DFT results

| compound | space group | case | functional | remark | total spin moment m_s of the cell [Bohr magnetons] | maximum spin magnetic moment on a single atom [Bohr magnetons] |
|---|---|---|---|---|---|---|
| ZrBaO3 | Cmmm | Nb atom occupying a Zr lattice site (Nb_Zr), 16.7% Nb-doped, under +1.2% (110) epitaxial strain | PBE | doubtful | 0.167 | 0.050 |
| Al2GaInP4 | R3m | Cd atom occupying an Al lattice site (Cd_Al) (site 1 of 2), site fraction 1/8 | r²SCAN | doubtful: the moment doesn't fit the electron count, so bands are partly filled on this k-mesh | 0.501 | 0.055 |
| Mg6SbAs3 | Cm | neutral Mg vacancy (V_Mg) (site 6 of 6), 30-atom host supercell | PBE | doubtful | 0.120 | 0.006 |
| MgGeN2 | P3m1 | In atom occupying a Ge lattice site (In_Ge), site fraction 1/9 | PBE | - | 0.997 | 0.131 |
| TiZrO4 | P21 | Nb atom occupying a Ti lattice site (Nb_Ti), site fraction 1/4 | PBE | - | 0.999 | 0.299 |
| Al4SbAs3 | P-42m | neutral As vacancy (V_As) (site 1 of 2), biaxially strained by +1.5% in the (001) plane, cell of 64 atoms | PBEsol | doubtful | 0.249 | 0.009 |
| Ge3Si3N8 | Pm | neutral Ge vacancy (V_Ge) (site 1 of 3), 28-atom host supercell | LDA | - | 3.936 | 0.747 |
| GaInPAs | P3m1 | Ge atom occupying a Ga lattice site (Ge_Ga) (next to 4 As), site fraction 1/9 | PBEsol | doubtful | 0.248 | 0.034 |